Computed values

Q: What does r2SCAN give for orthorhombic hafnium vanadium germanide Hf24VGe15 (Imm2)?
A: The ρ_calc is 11.97 g cm⁻³, the energy above the lowest-energy combination of other phases is 53 meV/atom, the E_coh is 6.08 eV per atom and the density of states at the Fermi level is 0.60 per eV per atom.

Task: estimate the r2SCAN result for monoclinic zinc zirconium niobium oxide ZnZrNb2O8 (P2).
Answer: ρ_calc 5.59 g cm⁻³, energy above the lowest-energy combination of other phases 34 meV/atom and E_coh 6.43 eV per atom

Q: What does r2SCAN+rVV10 give for Al2BiSb (I-42d)?
A: The ρ_calc is 5.24 g cm⁻³, the energy above the lowest-energy combination of other phases is 14 meV/atom and the E_coh is 3.31 eV per atom.

Task: estimate the r2SCAN+rVV10 result for Zn2SnGeAs4 (I-4).
Answer: ρ_calc 5.47 g cm⁻³, energy above the lowest-energy combination of other phases 6 meV/atom and E_coh 3.12 eV per atom

Task: estimate the r2SCAN result for K2Ca2IrO6 (C2/m).
Answer: ρ_calc 4.24 g cm⁻³, energy above the lowest-energy combination of other phases 7 meV/atom and E_coh 4.72 eV per atom

Q: What does LDA give for tetragonal TiGa2 intermetallic (I4_1/amd)?
A: The ρ_calc is 7.08 g cm⁻³, the energy above the lowest-energy combination of other phases is -25 meV/atom and the density of states at the Fermi level is 0.32 per eV per atom.

Task: estimate the r2SCAN result for trigonal barium cadmium tantalum oxide Ba3CdTa2O9 (P-3m1).
Answer: ρ_calc 7.84 g cm⁻³, energy above the lowest-energy combination of other phases -49 meV/atom and E_coh 6.31 eV per atom

Task: estimate the r2SCAN+rVV10 result for tetragonal BaTaO2N (P4/mmm).
Answer: ρ_calc 8.83 g cm⁻³, energy above the lowest-energy combination of other phases 74 meV/atom and E_coh 6.87 eV per atom

Task: estimate the r2SCAN result for Zr3BiN (Pm-3m).
Answer: ρ_calc 8.75 g cm⁻³, energy above the lowest-energy combination of other phases 263 meV/atom, E_coh 5.60 eV per atom and density of states at the Fermi level 0.69 per eV per atom

Task: estimate the r2SCAN result for rhombohedral hafnium aluminum carbide Hf2Al4C5 (R-3m).
Answer: ρ_calc 6.71 g cm⁻³, energy above the lowest-energy combination of other phases 19 meV/atom, E_coh 6.45 eV per atom and density of states at the Fermi level 0.16 per eV per atom

Q: What does r2SCAN give for calcite-type ScBO3 (no spin)?
A: The ρ_calc is 3.44 g cm⁻³ and the E_coh is 7.02 eV per atom.
Experimentally, ScBO3 (calcite, R-3c) has a density of 3.47 g/cm³ (X-ray).

Q: What does PBEsol give for gamma TiAl?
A: The ρ_calc is 3.94 g cm⁻³, the energy above the lowest-energy combination of other phases is -23 meV/atom and the density of states at the Fermi level is 0.90 per eV per atom.
Experimentally, TiAl (L1_0, P4/mmm) has a density of 3.89 g/cm³.